First-principles data

## H at an interstitial site in low-density amorphous InGaZnO4, ρ = 5.24 g cm⁻³, 168-atom model no. 4
HISS + transition-state theory with r2SCAN prefactors results
remark: a learned potential made the glass; the activation energy is too high, to judge by measurements; the highest saddle's energy is only estimated
activation energy of the defect's diffusivity (charge +1, 100 to 400 °C): 1.32 eV
log10 of the diffusivity's Arrhenius prefactor in cm²/s (charge +1, 100 to 400 °C): -2.8